Simulation summary

At the r²SCAN level, tetragonal MnPd2H (I-4m2) shows a net moment of 0.00 μB/atom.